DFT results

Within HSE06+SOC, electrons in Na2TeO3 [P21/c] is found to have a S (600 K, doping 1e+18 cm⁻³) of -666 μV K⁻¹, a S (600 K, doping 1e+19 cm⁻³) of -468 μV K⁻¹, a S (600 K, doping 1e+20 cm⁻³) of -273 μV K⁻¹ and a S (600 K, doping 1e+21 cm⁻³) of -102 μV K⁻¹. Within r2SCAN+rVV10, rhombohedral Mn3PSe8 [R-3m] (calculated at 300 K) is found to have a phonon thermal conductivity of 15 W/(m K), a κ_L (isotopically pure) of 15 W/(m K), a lattice thermal conductivity κ_L for 100 nm grains of 8.0 W/(m K), a lattice thermal diffusivity of 8.1 mm²/s, a C_V/V of 1.81 MJ/(m³ K) and an anharmonic phonon linewidth as a percentage of phonon frequency (weighted by heat capacity) of 0.81. monoclinic copper gallium aluminum selenide (Cu3GaAl2Se6) [C2] was studied in r2SCAN meta-GGA, where its dE_g/dT due to thermal expansion at room temperature equals -0.13 meV/K, its zero-point lattice expansion (ZPLE) contribution to the band gap ZPR equals -26 meV and its ΔE_g(300 K) from thermal expansion (incl. zero-point) equals -48 meV. orthorhombic CsCoCl3·2H2O [Pcca] was studied in r2SCAN+U and HSE06, where its low-frequency dielectric constant equals 6.3. Al(OH)3 [P212121] was studied in r2SCAN meta-GGA, where its powder SHG coefficient equals 0.13 pm/V, its maximum second-order NLO coefficient d for co-polarized fundamental and SH waves equals 0.18 pm/V and its Miller's ratio equals 0.027 pm/V. Within r2SCAN+U, monoclinic magnesium nickel iron oxide (MgNiFe4O8) [C2/m] is found to have a root-mean-square displacement of Mg along one axis at 0 K of 0.048 Å, a root-mean-square displacement of Ni along one axis at 0 K of 0.038 Å, a root-mean-square displacement of Fe along one axis at 0 K of 0.038 Å and a root-mean-square displacement of O along one axis at 0 K of 0.052 Å. orthorhombic dirhodium trisulfide [Pbcn] was studied in r2SCAN meta-GGA, where its energy above hull (E_hull) equals 0.0 meV per atom, its E_coh per atom equals 4.57 eV/atom and its mass per unit volume equals 6.37 g/cc. In the lab, it shows a cohesive energy of 4.61 eV per atom and a density of 6.4 g/cm³ (orthorhombic). orthorhombic strontium terbium sulfide (SrTb2S4) [Pnma] (calculated at 600 K) was studied in r2SCAN meta-GGA, where its phonon thermal conductivity equals 1.1 W/(m K), its κ_L (isotopically pure) equals 1.1 W/(m K), its lattice thermal conductivity κ_L for 100 nm grains equals 0.93 W/(m K), its lattice thermal diffusivity equals 0.67 mm²/s, its C_V/V equals 1.64 MJ/(m³ K) and its anharmonic phonon linewidth as a percentage of phonon frequency (weighted by heat capacity) equals 5.2. Within r2SCAN meta-GGA, monoclinic Ba3SrMg2Si4O14 [Cm] is found to have an energy above hull (E_hull) of 1 meV per atom, an E_coh per atom of 6.13 eV/atom and a mass per unit volume of 4.12 g/cc. Within r2SCAN+U, monoclinic molybdenum ferrite [C2/m] (calculated at 600 K) is found to have a third- to second-order force ratio F_3/F_2 in percent at classical thermal displacements of 26, a four-phonon scattering as a percentage of all scattering of heat-carrying phonons of 7 and a Wigner coherence term as a percentage of total κ_L of 7. Within r2SCAN+SOC, n-type carriers in monoclinic C4H14O6P2Sn [P21/c] is found to have a S (600 K, doping 1e+18 cm⁻³) of -706 μV K⁻¹, a S (600 K, doping 1e+19 cm⁻³) of -508 μV K⁻¹, a S (600 K, doping 1e+20 cm⁻³) of -311 μV K⁻¹ and a S (600 K, doping 1e+21 cm⁻³) of -125 μV K⁻¹. Within HSE06+SOC, electrons in CsAgCl2 [P4/nmm] is found to have a maximum PF/τ at room temperature of 2.5 ×10¹⁰ W/(m K² s), a maximum PF/τ at 600 K of 6.8 ×10¹⁰ W/(m K² s) and a maximum PF/τ at 900 K of 12 ×10¹⁰ W/(m K² s). cubic lithium silver antimonide (Li2AgSb) [F-43m] was studied in r2SCAN meta-GGA, where its largest ω_LO among the polar modes equals 305 1/cm. trigonal magnesium tin fluoride (Mg2SnF6) [P-31m] was studied in r2SCAN meta-GGA, where its root-mean-square displacement of Mg along one axis at 298 K equals 0.103 Å, its root-mean-square displacement of Sn along one axis at 298 K equals 0.109 Å and its root-mean-square displacement of F along one axis at 298 K equals 0.134 Å. Within r2SCAN+SOC, n-type carriers in orthorhombic yttrium niobium oxide (Y3NbO7) [C2221] is found to have a maximum PF/τ at room temperature of 9.5 ×10¹⁰ W/(m K² s), a maximum PF/τ at 600 K of 21 ×10¹⁰ W/(m K² s) and a maximum PF/τ at 900 K of 28 ×10¹⁰ W/(m K² s). Within HSE06 hybrid DFT, Sr3CrSn2O9 [C2/m] is found to have an optical dielectric constant of 4.36, an index of refraction (n) of 2.09, a linear birefringence of 0.097, a reflectance R (hν < E_g) of 0.124 and an electronic part of the polarisability (α_el) of 23.9 Å³ per formula unit.